{"compound": "wurtzite AlN with oxygen substituted on 6.25% of anion sites and a compensating cation-vacancy concentration of 2.08% of cation sites", "system": "(0001) film at -2% biaxial strain, Al47N45O3 cell, single domain", "method": "DFT (LDA)", "remark": "the same calculation in r2SCAN+rVV10 missed its lab check", "effective d33 of a film clamped by its substrate, along the film normal [pm/V]": 3.07}
{"compound": "gas-phase dissociation Hf(MeCp)Me → Hf(MeCp) + CH3", "method": "r2SCAN-D4//ωB97X-D3(BJ)", "remark": "not checked against measurements", "bond strength (BDE, 0 K) [eV]": 2.98}
{"compound": "ZrO2:Ce (6.25 cat%) in the monoclinic P21/c phase", "system": "ε_xx = ε_yy = -2% referred to the polar phase's (001) plane, this phase's own lowest-energy orientation, one SQS realization, Zr30Ce2O64", "method": "r2SCAN+rVV10", "remark": "not checked against measurements", "ΔE vs. polar Pca21 film [meV per formula unit]": -10.8}
{"compound": "gaseous ClO3", "system": "name: chlorine trioxide", "method": "ωB97M-V without VV10//ωB97X-D3(BJ)", "magnitude of the dipole moment [D]": 0.98}
{"compound": "a-SiO2 with OH:Si = 1:6 (Si36O75H6 cell)", "system": "one CO molecule, lowest-energy site in one cell, centered 3 Å from the nearest atom of the pristine glass, shortest O–O contact 3.06 Å", "method": "PBE0-D3(BJ) on r2SCAN+rVV10 geometries", "remark": "not checked against measurements; the glass is a bond-switching model", "insertion energy (from the gas phase, negative when bound) [eV]": -0.26}
{"compound": "single W adatom on α-cristobalite SiO2(101) with 4.9 F per nm²", "system": "not reacted with the substrate", "method": "r2SCAN+rVV10", "remark": "this method missed its lab check; rests on an intact structure that is metastable against reacting with the surface", "single-atom adsorption strength relative to the gas-phase atom (higher = more strongly bound) [eV]": 0.26}
{"compound": "alpha-alumina", "space_group": "R-3c", "system": "Ir at the Al position (Ir_Al), M_tot = 0 μ_B at q = 0, M_tot = 1 μ_B at q = -1", "method": "HISS + one-dimensional multiphonon theory with HSE06 coupling", "remark": "from an extrapolated curve; such values missed their lab check badly, and real capture can be far faster", "electron capture cross-section σ_n at 300 K via direct multiphonon emission, defect charge q = 0 before capture [cm²]": 3.1e-15}
{"compound": "gaseous Ga(CH6N2)(Me)3 (CH6N2 has SMILES CNN)", "system": "from the crystal with space group P21/c, 4 formula units per primitive cell", "method": "rev-vdW-DF2", "net dipole moment [D]": 4.38, "lowest harmonic wavenumber [cm-1]": 45, "mean bond length ⟨d(Ga–C)⟩ [Å]": 1.994, "mean bond length ⟨d(Ga–N)⟩ [Å]": 2.216}